Computed values

Q: What does r2SCAN give for an O atom (bonded to 1 In and 2 Ga at 1.83 to 2.09 Å) (the highest in coupling of 3 such) in non-crystalline In-Ga oxide of metal composition In:Ga = 1:2 (quenched, defect-free, sample ID 6) (remark: such values missed their lab check; a learned potential made the glass)?
A: The ¹⁷O quadrupolar coupling constant C_Q is 5.82 MHz and the ηQ is 0.28.

Q: What does r2SCAN give for an O atom (bonded to 3 Ga; 2.53 Å from the defect) at an O vacancy (charge +2; the missing O was bonded to 2 Ga and 1 Zn; nearest metals Zn at 1.9 Å, Ga at 1.9 Å, Ga at 3.0 Å, Zn at 3.3 Å and Ga at 3.5 Å) in non-crystalline Ga-Zn oxide of metal composition Ga:Zn = 2:1 (remark: such values missed their lab check; a learned potential made the glass)?
A: The ¹⁷O quadrupolar coupling constant C_Q is 6.42 MHz and the ηQ is 0.33.

Q: What does r2SCAN give for an O atom (bonded to 3 In at 2.05 to 2.28 Å) in a-InGaZnO (In:Ga:Zn = 3:2:1) (quenched, defect-free, sample ID 5) (remark: such values missed their lab check; a learned potential made the glass)?
A: The ¹⁷O quadrupolar coupling constant C_Q is 4.94 MHz and the ηQ is 0.60.

Q: What does LAK on r2SCAN geometries give for an O atom (bonded to 3 In and 1 Zn; 2.69 Å from the defect) at interstitial H (charge -1; as H on metal; nearest metals Zn at 1.7 Å, In at 1.9 Å, In at 2.7 Å, In at 3.3 Å and Ga at 3.3 Å) in amorphous In-Ga-Zn oxide (In:Ga:Zn = 5:1:3) (remark: such values missed their lab check; a learned potential made the glass; usually not the lowest form at this charge)?
A: The ¹⁷O quadrupolar coupling constant C_Q is 2.33 MHz.

Q: What does r2SCAN give for an O atom (bonded to 1 In, 1 Ga and 1 Zn; 3.44 Å from the defect) at interstitial H (charge -1; as a hydroxyl; nearest metals Zn at 2.3 Å, Zn at 2.4 Å, Ga at 2.6 Å, In at 2.6 Å and In at 3.0 Å) in a-InGaZnO (In:Ga:Zn = 1:3:2) (remark: such values missed their lab check; a learned potential made the glass; metals trap two of the electrons, and in HSE06 such forms are almost never as stable as charge +1)?
A: The ¹⁷O quadrupolar coupling constant C_Q is 4.97 MHz and the ηQ is 0.28.

Task: estimate the r2SCAN result for an O atom (bonded to 1 In, 1 Ga and 2 Zn; to 1 In, 1 Ga and 1 Zn without the defect; 3.69 Å from the defect) at interstitial H (charge +1; as a hydroxyl; nearest metals Ga at 2.4 Å, Ga at 2.6 Å, In at 2.8 Å, In at 3.1 Å and Zn at 3.3 Å) in amorphous InGaZnO4 with a low mass density of 5.24 g cm⁻³ (remark: such values missed their lab check; a learned potential made the glass; includes a lasting rearrangement of the glass).
Answer: ¹⁷O quadrupolar coupling constant C_Q 3.26 MHz and ηQ 0.22

Q: What does HSE06 on r2SCAN geometries give for an O atom (bonded to 2 In and 2 Zn at 1.95 to 2.20 Å) in a-InGaZnO (In:Ga:Zn = 2:1:3) (quenched, defect-free, sample ID 6) (remark: such values missed their lab check; a learned potential made the glass)?
A: The ¹⁷O quadrupolar coupling constant C_Q is 1.46 MHz.

Task: estimate the HSE06 on r2SCAN geometries result for an O atom (of a hydroxyl; neighbours Ga at 1.88 Å (which has 5 O), Ga at 1.88 Å (4 O); H at 0.971 Å; 0.97 Å from the defect) at interstitial H (charge +1; as a hydroxyl; nearest metals Ga at 2.4 Å, Ga at 2.5 Å, Ga at 2.7 Å, Ga at 2.7 Å and In at 3.5 Å) in amorphous In-Ga oxide (In:Ga = 1:5) (remark: such values missed their lab check; a learned potential made the glass; includes a lasting rearrangement of the glass).
Answer: ¹⁷O quadrupolar coupling constant C_Q 7.42 MHz and ηQ 0.71

Q: What does LAK on r2SCAN geometries give for an O atom (bonded to 3 Ga; 3.85 Å from the defect) at an O vacancy with one H 3.9 Å away (charge +1; as H on metal; the missing O was bonded to 3 Ga; the metals nearest to the vacant site are Ga at 1.8 Å, Ga at 2.1 Å, Ga at 2.4 Å, Ga at 2.9 Å and Ga at 3.2 Å) in non-crystalline Ga-Zn oxide of metal composition Ga:Zn = 5:1 (remark: such values missed their lab check; a learned potential made the glass)?
A: The ¹⁷O quadrupolar coupling constant C_Q is 4.86 MHz.

Task: estimate the HSE06 on r2SCAN geometries result for an O atom (bonded to 2 In and 1 Ga; 3.85 Å from the defect) at interstitial H (charge +1; as a hydroxyl; nearest metals Ga at 2.4 Å, Zn at 2.5 Å, Ga at 3.1 Å, Ga at 3.2 Å and Ga at 3.3 Å) in a-InGaZnO (In:Ga:Zn = 1:4:1) (remark: such values missed their lab check; a learned potential made the glass; includes a lasting rearrangement of the glass).
Answer: ¹⁷O quadrupolar coupling constant C_Q 5.42 MHz

Task: estimate the r2SCAN result for an O atom (bonded to 1 In and 2 Ga; 3.64 Å from the defect) at an O vacancy holding one H (charge +1; as H on metal; the missing O was bonded to 1 In and 2 Ga; nearest metals Ga at 1.6 Å, In at 2.2 Å, Ga at 2.8 Å, In at 3.4 Å and Ga at 3.6 Å) in non-crystalline In-Ga oxide of metal composition In:Ga = 1:1 (remark: such values missed their lab check; a learned potential made the glass; includes a lasting rearrangement of the glass).
Answer: ¹⁷O quadrupolar coupling constant C_Q -5.30 MHz and ηQ 0.79

Task: estimate the HSE06 on r2SCAN geometries result for an O atom (bonded to 1 In and 2 Zn; to 1 In and 3 Zn without the defect; 1.53 Å from the defect) at interstitial H (charge -1; as a hydroxyl; nearest metals Zn at 2.3 Å, Zn at 2.5 Å, Zn at 2.7 Å, In at 2.7 Å and In at 2.7 Å) in non-crystalline In-Zn oxide of metal composition In:Zn = 1:3 (remark: such values missed their lab check; a learned potential made the glass; it may ionize in a larger cell; metals trap two of the electrons, and in HSE06 such forms are almost never as stable as charge +1).
Answer: ¹⁷O quadrupolar coupling constant C_Q 2.70 MHz

Q: What does LAK on r2SCAN geometries give for an O atom (bonded to 3 Ga and 1 Zn; 3.43 Å from the defect) at interstitial H (charge +1; as a hydroxyl; nearest metals Ga at 2.4 Å, Ga at 2.4 Å, Zn at 2.5 Å, Zn at 2.6 Å and Zn at 2.9 Å) in non-crystalline Ga-Zn oxide of metal composition Ga:Zn = 1:1 (remark: such values missed their lab check; a learned potential made the glass; the sign means little, as η is near 1)?
A: The ¹⁷O quadrupolar coupling constant C_Q is 2.97 MHz.

Q: What does r2SCAN give for an O atom (bonded to 1 Ga and 3 Zn; 3.02 Å from the defect) at interstitial H (charge -1; as a hydroxyl; nearest metals Zn at 2.4 Å, Zn at 2.4 Å, Zn at 2.5 Å, Ga at 2.6 Å and Zn at 2.8 Å) in amorphous Ga-Zn oxide (Ga:Zn = 1:5) (remark: such values missed their lab check; a learned potential made the glass; metals trap two of the electrons, and in HSE06 such forms are almost never as stable as charge +1)?
A: The ¹⁷O quadrupolar coupling constant C_Q is 4.84 MHz and the ηQ is 0.44.

Task: estimate the LAK on r2SCAN geometries result for an O atom (bonded to 2 In and 1 Ga; to 3 In and 1 Ga without the defect; 3.40 Å from the defect) at interstitial H (charge +1; as a hydroxyl; nearest metals Ga at 2.4 Å, In at 2.5 Å, Ga at 2.5 Å, Ga at 2.8 Å and Ga at 3.0 Å) in amorphous In-Ga-Zn oxide (In:Ga:Zn = 2:3:1) (remark: such values missed their lab check; a learned potential made the glass; includes a lasting rearrangement of the glass).
Answer: ¹⁷O quadrupolar coupling constant C_Q -3.49 MHz

Task: estimate the r2SCAN result for an O atom (bonded to 3 In and 1 Zn at 2.16 to 2.32 Å) in amorphous In-Zn oxide (In:Zn = 2:1) (defect-free, quenched sample 6) (remark: such values missed their lab check; a learned potential made the glass).
Answer: ¹⁷O quadrupolar coupling constant C_Q -2.86 MHz and ηQ 0.57